Simulation summary

At the r2SCAN+rVV10 level, the (0 0 1) Bi<sub>2</sub>Ba surface (P2<sub>1</sub>/m) (top layer half a layer of Ba, then Bi) shows a work function of 2.36 eV.